Simulation summary

TaPt3Ni (space group C2/c), (001) surface, 6.7 Å film; HSE06 (remark: doubtful: it includes the strain energy of another functional's geometry); surface energy: 2.15 J/m2
Be₃HgMg₂Te₆ (space group Cm, No. 8); HSE06; hole mass (harmonic mean over directions): 0.427 m_e
Ag₂Zn₈Ga (space group C2/m, No. 12); HISS; density of states within about 0.4 eV of the Fermi level: 0.234 states/eV per atom
(110)-oriented Ba₂FeBiO₆ surface (space group Fm-3m, No. 225), 5.8 Å film; PBEsol (remark: not the ground state); surface energy: 0.59 J/m2
(10-10)-oriented Ca₂Mg₃Ir surface (space group P6₃/mmc, No. 194), 10.2 Å film; vdW-DF-cx; calculated band gap: 0.00 eV
YSc₂Cu (space group Cmcm, No. 63), V_Sc×, 32-atom cell, from the pure elements; PBEsol; defect formation energy: 1.82 eV
β-Si3N4 (space group P63/m), Sb substituting for Si, 1 in 12; r²SCAN; net spin moment of the cell: 0.999 μB; largest spin moment on one atom: 0.225 μB
KF (space group Pm-3m), (110) surface, 9.0 Å film; HSE06; calculated band gap: 6.25 eV; vs measured: bulk KF (Fm-3m): band gap = 10.9 eV
BaHfSe3 (space group P-1); PET-OMat-S (machine-learned potential); volume: 30.0 Å³/atom
InTaOBr₄ (space group C2, No. 5), two-dimensional crystal, 2 layers; HSEsol+SOC; calculated smallest direct gap: 1.881 eV; hole mass (harmonic mean over directions): 0.427 m_e
(10-10)-oriented Nb₂IrCo₃ surface (space group P6₃/mmc, No. 194), 12.3 Å film; r²SCAN+rVV10; work function: 4.33 eV
Pt₇In₃ (space group P-1, No. 2), Au_Pt (site 1 of 4), 1 in 21; r²SCAN; substitution energy: 0.40 eV
BaSn₃S₄ (space group Pm, No. 6), Al_Sn (site 3 of 3), 1 in 12; PBEsol; substitution energy: 0.15 eV
RbCaH3 (space group Pm-3m), Y substituting for Ca, 25% Y; r²SCAN (remark: doubtful); net spin moment of the cell: 0.111 μB; largest spin moment on one atom: 0.021 μB
Mg₃Y₂Cu (space group P6₃/mmc, No. 194); r²SCAN; volume: 23.3 Å³/atom
EuZn (space group P4/mmm, No. 123), Eu_Zn×, 32-atom cell; PBEsol; mean outward shift of the defect site's first shell of neighbours: 0.156 Å; largest shift of a host atom: 0.163 Å
Y2PdAuAl4 (space group Amm2), (010) surface, 10.9 Å film; SCAN+rVV10; work function: 4.16 eV
In₇GaAsSb₇ (space group P1, No. 1), V_In× (site 1 of 7), 48-atom cell, from the pure elements; PBEsol; defect formation energy: 2.05 eV
MgY₂Ag₅ (space group I4/mmm, No. 139), Ag_Mg×, 32-atom cell, from the pure elements; PBEsol; defect formation energy: 0.37 eV
orthorhombic MgSiN₂ (space group Pna2₁, No. 33), Be_Si, 1 in 8; TASK; net spin moment of the cell: 1.998 μB; largest spin moment on one atom: 0.474 μB
(100)-oriented TiRhPtAu surface (space group I-4m2, No. 119), 5.9 Å film; r²SCAN+SOC; density of states within about 0.2 eV of the Fermi level: 0.809 states/eV per atom
SrRh₂As₂ (space group P2₁/c, No. 14), Y_Sr, 1 in 8; HSE06 (remark: doubtful: it includes the strain energy of another functional's geometry); substitution energy: 0.10 eV
MoRu₁₀Co (space group R-3, No. 148); vdW-DF-cx; density of states within about 0.4 eV of the Fermi level: 1.126 states/eV per atom
(001)-oriented Al₂O₃ surface (space group C2/c, No. 15), 11.6 Å film; rigid-ion Morse (force field); surface energy: 1.87 J/m2; vs measured: Al2O3 (phase not stated): mean surface energy = 0.905 J/m² (face)
MnCoGa₂ (space group P4/mmm, No. 123), Ni_Co, 1 in 8; PBEsol; density of states within about 0.4 eV of the Fermi level: 0.520 states/eV per atom; spin polarisation near the Fermi level: -17.47 %; net spin moment of the cell: 18.27 μB; largest spin moment on one atom: 2.425 μB
(11-20)-oriented Au₃Ag₂In surface (space group P-6m2, No. 187), 5.9 Å film; SevenNet-l3i5 (machine-learned potential) (remark: doubtful: the cells may differ in a second way, such as a distortion that only some of them made, so their differences needn't come from the stated change); surface energy: 0.61 J/m2
YNb₂Al₄ (space group I4/mmm, No. 139), Y_Al×, 28-atom cell; HSE06 (remark: doubtful: the average over energy may be far from the value at the Fermi level itself, and can even change the other way); density of states within about 0.4 eV of the Fermi level: 0.442 states/eV per atom
Sc₄Si₃Ge (space group Cm, No. 8); rMS-RPBEl (remark: doubtful: it includes the strain energy of another functional's geometry); energy of formation: -0.81 eV/atom
Ge4SeTe3 (space group P2/c); LDA; calculated smallest direct gap: 0.559 eV
SnP₂ (space group Pa-3, No. 205); MACE-MPA-0 (machine-learned potential); energy of formation: -0.01 eV/atom
Ru4GeSi3 (space group P4/mmm), (110) surface, 4.1 Å film; HSE06; calculated band gap: 0.00 eV
(10-10)-oriented CsSnBi surface (space group P6₃mc, No. 186), 7.9 Å film; PBEsol; work function: 3.20 eV